Simulation summary

compound & space group & case & functional & electron work function [eV] \\
\hline
CsCl-type CaHg & Pm-3m & (211) surface & r2SCAN+rVV10 & 3.11 \\
Mn2YbSb2 & P-3m1 & (10-11) surface plane & r2SCAN meta-GGA & 3.58 \\
Ti3ZrN4 & Cmmm & (201) surface plane & r2SCAN meta-GGA & 2.51 \\
SrAl5 & P6/mmm & (21-32) surface & r2SCAN+rVV10 & 3.72 \\
Ga3V12Ge & Pmmm & (122) surface plane & r2SCAN meta-GGA & 4.05 \\
A15 V3Ir & Pm-3n & (321) surface & r2SCAN+rVV10 & 4.27 \\
TaThC2 & Pnma & (112) surface plane & r2SCAN meta-GGA & 3.85 \\
Ni2Co2GdB & Cmmm & (100) surface plane & r2SCAN meta-GGA & 4.10 \\
Zn2MoHf3 & Cmmm & (021) surface plane & r2SCAN meta-GGA & 3.82 \\
Pt4Ag & R-3m & (01-15) surface & r2SCAN meta-GGA & 5.42 \\
RhTaSi & Pnma & (112) surface plane & r2SCAN meta-GGA & 4.67 \\
Rh4NaAs12 & Im-3 & (100) surface plane & DFT (PBEsol) & 4.73 \\